First-principles data

Within PBEsol at r2SCAN's lattice, oxygen-site carbon complexed with hafnium-site gallium in HfZrO₄ in Pc, #7 (polar o-phase, alternating Hf/Zr (001) layers, q = +3, 3-coordinate O site, defect point group C1) (remark: the structure may be metastable in r2SCAN) is found to have a mean distance from C to 3 O neighbours (for the defect's C) of 1.421 Å.